Computed values

TaB2 (tantalum diboride) (P6/mmm, No. 191), C interstitial defect, most stable site, C taken from diamond
functional: PBEsol on rescaled r²SCAN geometries
remark: not checked against measurements; the real crystal is probably full of vacancies, unlike this ideal one
solution energy without ZPE correction: 5.71 eV

interstitially incorporated Co in amorphous GeS2, q = +1 e, Fermi level in mid-gap, arithmetic mean over the global-minimum sites of the cells
functional: PBEsol on r²SCAN geometries
remark: not checked against measurements; a learned potential made the glass; the guest binds to a flaw of the glass in some cells; charge or spin leaves the guest in some cells
dissolution energy relative to bulk Co: 0.75 eV
solution energy (atomic Co reference): -5.07 eV

TiSi (titanium monosilicide) (Pnma, No. 62), Sb interstitial defect
functional: RPBE on r²SCAN geometries
remark: not checked against measurements; it pushes an atom of Si off its site
dissolution energy of Sb, referenced to bulk Sb: 5.59 eV

RhSi (Pnma), I trapped at a vacancy of Rh, I next to 5 Rh and 5 Si, one Si atom moved from its own site to a site of Rh, including the vacancy's formation, I taken from HI with release of H2, removed Rh referred to the pure element
functional: r²SCAN+rVV10 on rescaled r²SCAN geometries
remark: not checked against measurements
solution energy without ZPE correction: 6.06 eV
energy of solution corrected for zero-point vibrations using r2SCAN frequencies: 6.09 eV

Ta4N3 (I4/mmm), interstitial Be, vacancy-ordered rock-salt structure
functional: r2SCAN
remark: not checked against measurements; the ideal crystal is unstable in this method
dissolution energy of Be, referenced to bulk Be: 1.33 eV

PtAl2 (platinum dialuminide) (Fm-3m, No. 225), Cu on the Al site, rich limits from the elemental reference phases or the onset of spontaneous vacancy formation, neglecting secondary compound phases
functional: PBEsol on r²SCAN geometries
remark: not checked against measurements
dissolution energy of Cu from bulk Cu (Pt-rich): 0.11 eV
dissolution energy of Cu from bulk Cu (Al-rich): 1.41 eV

CoSi2 (cobalt disilicide) (Fm-3m, No. 225), K on the Co site, rich limits from the elemental reference phases or the onset of spontaneous vacancy formation, neglecting secondary compound phases
functional: optB86b-vdW on r²SCAN geometries
remark: not checked against measurements
dissolution energy of K from bulk K (Co-rich): 6.55 eV
dissolution energy of K from bulk K (Si-rich): 5.21 eV

interstitially incorporated Ni in amorphous La2Hf2O7, q = -1 e, Fermi level in mid-gap, arithmetic mean over the global-minimum sites of the cells
functional: PBEsol on r²SCAN geometries
remark: not checked against measurements; a learned potential made the glass
dissolution energy relative to bulk Ni: 3.07 eV
solution energy (atomic Ni reference): -2.39 eV

MoN (molybdenum mononitride) (Pnma, No. 62), Ar at a vacancy trap on the Mo sublattice, Ar adjacent to 6 N and 8 Mo, E_f(vacancy) included, reference states: Ar gas for the solute, pure Mo for the removed atom
functional: r²SCAN+rVV10 on rescaled r²SCAN geometries
remark: not checked against measurements; the defect's cell may have distorted, which slightly raises its energy
solution energy without ZPE correction: 8.25 eV
energy of solution corrected for zero-point vibrations using r2SCAN frequencies: 8.30 eV

NbSi2 (niobium disilicide) (P6222, No. 180), Ru on the Si site, rich limits from the elemental reference phases or the onset of spontaneous vacancy formation, neglecting secondary compound phases
functional: r2SCAN
remark: not checked against measurements
dissolution energy of Ru from bulk Ru (Nb-rich): 1.11 eV
dissolution energy of Ru from bulk Ru (Si-rich): 1.91 eV

In2O3 glass, one H2 molecule, most stable site in a single supercell, center 2.14 Å from the nearest unperturbed host atom, shortest guest–host distance d(H–O) = 1.98 Å
functional: rev-vdW-DF2 on r²SCAN+rVV10 geometries
remark: not checked against measurements; a learned potential made the glass; for the intact gas, which may also react with the glass
E_sol (vs. free gas, < 0 if bound): 0.64 eV

AlSc (Pm-3m, No. 221), Nb on the Al site
functional: optB86b-vdW on r²SCAN geometries
remark: not checked against measurements
Nb impurity formation energy, referenced to bulk Nb and bulk Al: 0.35 eV

ZrC (zirconium(IV) carbide) (Fm-3m, No. 225), Os on the C site
functional: optB86b-vdW on r²SCAN geometries
remark: not checked against measurements
solution energy of Os relative to bulk Os and diamond: 7.22 eV

Al3Ru2 (I4/mmm, No. 139), Pt on the Ru site, rich limits from the elemental reference phases or the onset of spontaneous vacancy formation, neglecting secondary compound phases
functional: optB86b-vdW on r²SCAN geometries
remark: not checked against measurements
dissolution energy of Pt from bulk Pt (Ru-rich): -0.88 eV
dissolution energy of Pt from bulk Pt (Al-rich): -2.55 eV

ZrB2 (zirconium boride) (P6/mmm, No. 191), Ti on the Zr site
functional: PBEsol on r²SCAN geometries
remark: not checked against measurements; may not be converged with the cell's size
Ti impurity formation energy, referenced to bulk Ti and bulk Zr: 0.30 eV

Ti2N (dititanium nitride) (P42/mnm, No. 136), Hf on the Ti site, rich limits from the elemental reference phases or the onset of spontaneous vacancy formation, neglecting secondary compound phases
functional: RPBE on r²SCAN geometries
remark: not checked against measurements
dissolution energy of Hf from bulk Hf (Ti-rich): 0.46 eV
dissolution energy of Hf from bulk Hf (N-rich): -1.32 eV

TiSi2 (titanium disilicide) (Cmcm, No. 63), N at a vacancy trap on the Ti sublattice, N coordinated by 3 Si and 1 Ti, vacancy formation energy included, N from NH3 releasing H2, removed Ti referenced to elemental Ti
functional: r2SCAN
remark: not checked against measurements
solution energy without ZPE correction: 3.97 eV
ZPE-corrected solution energy: 3.57 eV

Ni2Si (Pnma), S trapped at a vacancy of Si, S next to 9 Ni, including the vacancy's formation, S taken from H2S with release of H2, removed Si referred to the pure element
functional: r²SCAN+rVV10 on rescaled r²SCAN geometries
remark: not checked against measurements
solution energy without ZPE correction: 1.93 eV
energy of solution corrected for zero-point vibrations using r2SCAN frequencies: 1.84 eV

Ti5Si3 (pentatitanium trisilicide) (P63/mcm, No. 193), Bi on the Si site, rich limits from the elemental reference phases or the onset of spontaneous vacancy formation, neglecting secondary compound phases
functional: optB86b-vdW on r²SCAN geometries
remark: not checked against measurements
dissolution energy of Bi from bulk Bi (Ti-rich): 0.13 eV
dissolution energy of Bi from bulk Bi (Si-rich): 2.20 eV

OsAl (Pm-3m), W on Os's site
functional: PBEsol on r²SCAN geometries
remark: not checked against measurements; may not be converged with the cell's size
W impurity formation energy, referenced to bulk W and bulk Os: 1.11 eV

Os (osmium) (P63/mmc, No. 194), substitutional Re
functional: RPBE on r²SCAN geometries
remark: not checked against measurements
dissolution energy of Re, referenced to bulk Re: -0.33 eV

RhAl (Pm-3m), Re on Al's site
functional: PBEsol on r²SCAN geometries
remark: not checked against measurements
Re impurity formation energy, referenced to bulk Re and bulk Al: 4.38 eV

an extra Zr atom in amorphous HfO2, charge +3, Fermi level at mid-gap, mean over cells' lowest sites
functional: DD-PBE0 on r²SCAN geometries
remark: not checked against measurements; a learned potential made the glass; charge or spin leaves the guest in some cells
solution energy (atomic Zr reference): -9.01 eV

MoC (molybdenum monocarbide) (P-6m2, No. 187), Ca on the Mo site
functional: r2SCAN
remark: not checked against measurements
Ca impurity formation energy, referenced to bulk Ca and bulk Mo: 5.17 eV

TaSi2 (tantalum disilicide) (P6222, No. 180), C at a vacancy trap on the Si sublattice, C neighbouring 5 Si and 5 Ta, vacancy creation included, C dissolved from diamond, Si removed to its elemental phase
functional: r2SCAN
remark: not checked against measurements
solution energy without ZPE correction: 3.41 eV

Mo3Si (trimolybdenum silicide) (Pm-3n, No. 223), P interstitial defect, lowest-energy site, P referenced to PH3 with H2 as by-product
functional: r²SCAN+rVV10 on rescaled r²SCAN geometries
remark: not checked against measurements
solution energy without ZPE correction: 5.34 eV
energy of solution corrected for zero-point vibrations using r2SCAN frequencies: 5.17 eV

AlTa2C (P63/mmc, No. 194), Ag on the Ta site
functional: r2SCAN
remark: not checked against measurements
Ag impurity formation energy, referenced to bulk Ag and bulk Ta: 3.16 eV

W2C (tungsten hemicarbide) (P-31m, No. 162), Sb on the W site
functional: optB86b-vdW on r²SCAN geometries
remark: not checked against measurements
Sb impurity formation energy, referenced to bulk Sb and bulk W: 4.39 eV

Pd2Si (P-62m), interstitial Mo
functional: PBEsol on r²SCAN geometries
remark: not checked against measurements; a lower, disordered structure isn't counted; it pushes an atom of Pd off its site
dissolution energy of Mo, referenced to bulk Mo: 2.46 eV

WSi2 (I4/mmm), interstitial P, most stable site, P next to 4 Si and 3 W, host Si displaced off the lattice sites, P taken from P2 gas
functional: r²SCAN+rVV10 on rescaled r²SCAN geometries
remark: not checked against measurements
solution energy without ZPE correction: 5.52 eV
energy of solution corrected for zero-point vibrations using r2SCAN frequencies: 5.58 eV

AuAl2 (gold dialuminide) (Fm-3m, No. 225), Na on the Au site, rich limits from the elemental reference phases or the onset of spontaneous vacancy formation, neglecting secondary compound phases
functional: PBEsol on r²SCAN geometries
remark: not checked against measurements
dissolution energy of Na from bulk Na (Au-rich): 4.37 eV
dissolution energy of Na from bulk Na (Al-rich): 3.01 eV

NbC (columbium carbide) (Fm-3m, No. 225), Pd on the Nb site
functional: optB86b-vdW on r²SCAN geometries
remark: not checked against measurements
Pd impurity formation energy, referenced to bulk Pd and bulk Nb: 4.57 eV